Calculated properties

Compound & Space group & Method & Result \\
\hline
ZrNa$_2$Se$_3$ & C2/m & r2SCAN & electrons per atom (filled shells, Zr 4d) 2.6; electrons per atom (filled shells, Se 4p) 4.9; band centre from the valence band top (filled shells, Se 4p) -1.87 eV \\
NiFeLa$_2$Ge$_4$ & Amm2 & r2SCAN & electrons per atom (filled shells, La 5d) 2.2; band centre from the Fermi level (filled shells, La 5d) -2.69 eV; electrons per atom (filled shells, La 4f) 0.2; band centre from the Fermi level (filled shells, La 4f) -1.77 eV; electrons per atom (filled shells, Fe 3d) 6.7; band centre from the Fermi level (filled shells, Fe 3d) -2.63 eV \\
RhMnLi$_3$O$_6$ & C2 & r²SCAN+U & electrons per atom (filled shells, Mn 3d) 4.8; band centre from the valence band top (filled shells, Mn 3d) -4.37 eV; electrons per atom (filled shells, Rh 4d) 6.7; band centre from the valence band top (filled shells, Rh 4d) -4.25 eV; electrons per atom (filled shells, O 2p) 5.0; band centre from the valence band top (filled shells, O 2p) -3.23 eV \\
MgY$_2$ & Cmcm & r2SCAN & electrons per atom (filled shells, Y 4d) 2.3; band centre from the Fermi level (filled shells, Y 4d) -0.91 eV \\
C8H8Cl4N4Zn & Cmcm & r²SCAN+rVV10 & electrons per atom (filled shells, H 1s) 0.6; band centre from the valence band top (filled shells, H 1s) -7.40 eV; electrons per atom (filled shells, Cl 3p) 5.7; band centre from the valence band top (filled shells, Cl 3p) -1.24 eV \\
AgZn2In2 & C2/c & r2SCAN & electrons per atom (filled shells, Ag 4d) 9.8; band centre from the Fermi level (filled shells, Ag 4d) -5.31 eV; electrons per atom (filled shells, Zn 3d) 10; band centre from the Fermi level (filled shells, Zn 3d) -7.67 eV; electrons per atom (filled shells, In 5s) 1.5; band centre from the Fermi level (filled shells, In 5s) -5.19 eV \\
Li2PdGa & F-43m & r2SCAN & electrons per atom (filled shells, Pd 4d) 9.4; band centre from the Fermi level (filled shells, Pd 4d) -3.28 eV; electrons per atom (filled shells, Ga 4s) 1.3; band centre from the Fermi level (filled shells, Ga 4s) -6.53 eV; electrons per atom (filled shells, Ga 4p) 2.6; band centre from the Fermi level (filled shells, Ga 4p) -2.41 eV \\
AgCrSc$_2$C & P4/mmm & r2SCAN & electrons per atom (filled shells, C 2p) 3.5; band centre from the Fermi level (filled shells, C 2p) -3.18 eV \\
SnPtTb & Pnma & r2SCAN & electrons per atom (filled shells, Tb 5d) 2.1; band centre from the Fermi level (filled shells, Tb 5d) -2.63 eV; electrons per atom (filled shells, Pt 5d) 9.0; band centre from the Fermi level (filled shells, Pt 5d) -3.60 eV; electrons per atom (filled shells, Sn 5s) 1.3; band centre from the Fermi level (filled shells, Sn 5s) -8.03 eV \\
GaRh$_4$La$_2$Sb$_3$ & P$\bar{4}$m2 & r2SCAN & electrons per atom (filled shells, Sb 5p) 3.3; band centre from the Fermi level (filled shells, Sb 5p) -3.81 eV \\
Zn3Ga2 & R-3m & r2SCAN & electrons per atom (filled shells, Zn 3d) 10; band centre from the Fermi level (filled shells, Zn 3d) -7.91 eV; electrons per atom (filled shells, Ga 4s) 1.2; band centre from the Fermi level (filled shells, Ga 4s) -5.66 eV; electrons per atom (filled shells, Ga 4p) 2.1; band centre from the Fermi level (filled shells, Ga 4p) -4.66 eV \\
HfNb4Ir5 & P4/mmm & r2SCAN & electrons per atom (filled shells, Hf 5d) 3.0; band centre from the Fermi level (filled shells, Hf 5d) -3.26 eV; electrons per atom (filled shells, Nb 4d) 4.2; band centre from the Fermi level (filled shells, Nb 4d) -2.75 eV; electrons per atom (filled shells, Ir 5d) 7.9; band centre from the Fermi level (filled shells, Ir 5d) -3.27 eV \\
BiAlPd$_2$Zr$_2$ & I$\bar{4}$2d & r2SCAN & electrons per atom (filled shells, Zr 4d) 2.9; band centre from the valence band top (filled shells, Zr 4d) -1.97 eV; electrons per atom (filled shells, Pd 4d) 9.2; band centre from the valence band top (filled shells, Pd 4d) -3.85 eV; electrons per atom (filled shells, Al 3p) 2.5; band centre from the valence band top (filled shells, Al 3p) -1.75 eV \\
GaPd$_6$Se$_2$ & I4mm & r2SCAN & electrons per atom (filled shells, Pd 4d) 9.2; band centre from the Fermi level (filled shells, Pd 4d) -2.90 eV; electrons per atom (filled shells, Ga 4s) 1.2; band centre from the Fermi level (filled shells, Ga 4s) -6.67 eV; electrons per atom (filled shells, Ga 4p) 2.0; band centre from the Fermi level (filled shells, Ga 4p) -3.99 eV \\
GaNb$_4$Si & P4/mcc & r2SCAN & electrons per atom (filled shells, Si 3p) 2.8; band centre from the Fermi level (filled shells, Si 3p) -3.89 eV \\
Ni$_2$LiTeO$_6$ & R3 & r²SCAN+U & electrons per atom (filled shells, Ni 3d) 8.1; band centre from the valence band top (filled shells, Ni 3d) -2.99 eV; electrons per atom (filled shells, Te 5s) 0.7; band centre from the valence band top (filled shells, Te 5s) -9.78 eV; electrons per atom (filled shells, Te 5p) 1.2; band centre from the valence band top (filled shells, Te 5p) -5.78 eV \\
TaNi2Pd & I4/mmm & r2SCAN & electrons per atom (filled shells, Ta 5d) 4.0; band centre from the Fermi level (filled shells, Ta 5d) -3.37 eV; electrons per atom (filled shells, Ni 3d) 8.8; band centre from the Fermi level (filled shells, Ni 3d) -2.11 eV; electrons per atom (filled shells, Pd 4d) 9.2; band centre from the Fermi level (filled shells, Pd 4d) -4.27 eV \\
SnInBa & Imm2 & r2SCAN & electrons per atom (filled shells, Ba 5p) 6.0; band centre from the Fermi level (filled shells, Ba 5p) -14.23 eV; electrons per atom (filled shells, In 5s) 1.3; band centre from the Fermi level (filled shells, In 5s) -5.94 eV; electrons per atom (filled shells, In 5p) 2.3; band centre from the Fermi level (filled shells, In 5p) -2.96 eV \\
C$_{11}$H$_{15}$N$_3$O$_3$ & P2$_1$ & r²SCAN+rVV10 & electrons per atom (filled shells, N 2p) 2.6; band centre from the valence band top (filled shells, N 2p) -5.63 eV \\
ordered BaTe$_{0.5}$S$_{0.5}$ & Pmmn & r²SCAN+rVV10 & electrons per atom (filled shells, Ba 5p) 6.0; band centre from the valence band top (filled shells, Ba 5p) -12.40 eV; electrons per atom (filled shells, Te 5s) 1.8; band centre from the valence band top (filled shells, Te 5s) -9.22 eV; electrons per atom (filled shells, Te 5p) 5.4; band centre from the valence band top (filled shells, Te 5p) -0.92 eV \\
HfH$_2$P$_2$O$_6$ & P$\bar{3}$ & r²SCAN+rVV10 & electrons per atom (filled shells, Hf 5d) 1.7; band centre from the valence band top (filled shells, Hf 5d) -3.81 eV; electrons per atom (filled shells, H 1s) 1.0; band centre from the valence band top (filled shells, H 1s) -3.58 eV; electrons per atom (filled shells, P 3p) 1.4; band centre from the valence band top (filled shells, P 3p) -5.11 eV \\
TaZrS$_4$ & P2/m & r²SCAN+rVV10 & electrons per atom (filled shells, Zr 4d) 2.7; electrons per atom (filled shells, Ta 5d) 3.7; electrons per atom (filled shells, S 3p) 4.5; band centre from the Fermi level (filled shells, S 3p) -3.83 eV \\
FeLa$_2$B$_{10}$ & Pbam & r2SCAN & electrons per atom (filled shells, La 5d) 1.8; band centre from the Fermi level (filled shells, La 5d) -4.21 eV; electrons per atom (filled shells, La 4f) 0.2; band centre from the Fermi level (filled shells, La 4f) -2.57 eV; electrons per atom (filled shells, Fe 3d) 6.7; band centre from the Fermi level (filled shells, Fe 3d) -2.33 eV \\
Mn$_3$Sr$_2$As$_2$O$_2$ & I4/mmm & r2SCAN & electrons per atom (filled shells, Mn 3d) 5.4; band centre from the Fermi level (filled shells, Mn 3d) -3.92 eV; electrons per atom (filled shells, As 4s) 1.7; band centre from the Fermi level (filled shells, As 4s) -11.95 eV; electrons per atom (filled shells, As 4p) 4.5; band centre from the Fermi level (filled shells, As 4p) -3.81 eV \\
Zn$_2$NiHf & Cmcm & r2SCAN & electrons per atom (filled shells, Hf 5d) 3.4; band centre from the Fermi level (filled shells, Hf 5d) -2.44 eV; electrons per atom (filled shells, Ni 3d) 8.9; band centre from the Fermi level (filled shells, Ni 3d) -2.13 eV; electrons per atom (filled shells, Zn 3d) 9.9; band centre from the Fermi level (filled shells, Zn 3d) -7.41 eV \\
Hg$_2$Li$_3$SbO$_6$ & C2/m & r2SCAN & electrons per atom (filled shells, O 2p) 5.2; band centre from the valence band top (filled shells, O 2p) -2.60 eV \\
CuCrW2O8 & C2/c & r²SCAN+U & electrons per atom (filled shells, Cu 3d) 9.6; band centre from the valence band top (filled shells, Cu 3d) -0.82 eV; electrons per atom (filled shells, Cr 3d) 4.0; band centre from the valence band top (filled shells, Cr 3d) -3.98 eV; electrons per atom (filled shells, W 5d) 3.0; band centre from the valence band top (filled shells, W 5d) -6.57 eV \\
C$_{15}$H$_{10}$BrFO$_3$S & P$\bar{1}$ & r²SCAN+rVV10 & electrons per atom (filled shells, C 2p) 2.7; band centre from the valence band top (filled shells, C 2p) -4.93 eV; electrons per atom (filled shells, H 1s) 0.7; band centre from the valence band top (filled shells, H 1s) -5.75 eV; electrons per atom (filled shells, O 2p) 4.6; band centre from the valence band top (filled shells, O 2p) -4.12 eV \\
GdCu3Fe4O12 & Im-3 & r²SCAN+U & electrons per atom (filled shells, Fe 3d) 5.6; band centre from the valence band top (filled shells, Fe 3d) -5.51 eV; electrons per atom (filled shells, O 2p) 5.0; band centre from the valence band top (filled shells, O 2p) -2.98 eV \\
SnSc$_4$N$_2$S & P$\bar{6}$m2 & r2SCAN & electrons per atom (filled shells, N 2p) 4.2; band centre from the Fermi level (filled shells, N 2p) -4.26 eV; electrons per atom (filled shells, S 3p) 4.8; band centre from the Fermi level (filled shells, S 3p) -4.76 eV \\
C$_{13}$H$_7$ClF$_3$NO$_2$S & P$\bar{1}$ & r²SCAN+rVV10 & electrons per atom (filled shells, C 2p) 2.7; band centre from the valence band top (filled shells, C 2p) -4.99 eV; electrons per atom (filled shells, H 1s) 0.7; band centre from the valence band top (filled shells, H 1s) -5.77 eV; electrons per atom (filled shells, O 2p) 4.4; band centre from the valence band top (filled shells, O 2p) -3.64 eV \\
Sn$_8$ZnLa$_4$ & Pmm2 & r2SCAN & electrons per atom (filled shells, Sn 5s) 1.4; band centre from the Fermi level (filled shells, Sn 5s) -7.04 eV; electrons per atom (filled shells, Sn 5p) 2.7; band centre from the Fermi level (filled shells, Sn 5p) -2.23 eV \\